Simulation summary

Task: estimate the r²SCAN result for the substitutional Mo-F pair (both on Cu sites) in copper (Cu) (Fm-3m) (2.10 Å pair in a 108-site cell, parent sites 2.53 Å apart, 4 host atoms common to both first shells).
Answer: minimum F-Cu distance 2.40 angstrom and distance of the fluorine atom from its nominal lattice position 0.35 angstrom